Calculated properties

Formula & Method & Remark & Gibbs free energy of reaction at 200 °C and 1 bar partial pressure of each gas [eV] & Gibbs free energy of reaction at 300 °C and 1 bar partial pressure of each gas [eV] & Gibbs free energy of reaction at 400 °C and 1 bar partial pressure of each gas [eV] \\
\hline
reaction Ni(PF3)4(g) + SiH3CH3(g) → NiSi(s) + 4 PF3(g) + H2(g) + CH4(g) & optB88-vdW//rev-vdW-DF2 & this method missed its lab check, putting depositions too far uphill & -2.37 & -2.93 & -3.49 \\
the reaction 1/2 [RuF5]2(g) + 5/2 N2H4(g) → Ru(s) + 5/2 NHNH(g) + 5 HF(g) & rev-vdW-DF2 & this method missed its lab check, putting depositions too far uphill & -3.58 & -4.21 & -4.85 \\
reaction 1/2 [RhCl(CO)2]2(g) + 1/2 H2(g) → Rh(s) + 2 CO(g) + HCl(g) & optB88-vdW//rev-vdW-DF2 & this method missed its lab check, putting depositions too far uphill & 0.22 & -0.06 & -0.33 \\